DFT results

Task: estimate the r2SCAN result for Nb2Pt2InAl (space group Pm).
Answer: per-atom electron population of the occupied In(5p) states 2.4, centre of gravity of the occupied In 5p states with respect to the top of the valence band -2.59 eV, per-atom electron population of the occupied Al(3p) states 2.3 and centre of gravity of the occupied Al 3p states with respect to the top of the valence band -2.63 eV